Simulation summary

Q: What does HSE06@PBE give for Br1 Cl3 K4 (Pmmm, no. 47) (under biaxial strain of -2.4% in the (010) plane)?
A: The calculated band gap is 6.0 eV.

Task: estimate the PBEsol+D3(BJ) result for rock-salt indium antimonide (Fm-3m, no. 225).
Answer: calculated band gap 0.0 eV
As measured, InSb (sphalerite, F-43m) has a band gap of 0.17 eV (300 K, direct).

Q: What does HSEsol give for TaAs (P63mc)?
A: The calculated band gap is 0.0 eV.

Q: What does LDA+SOC give for ScAl3N4 (scandium aluminum nitride) (P-43m, no. 215)?
A: The calculated band gap is 3.2 eV.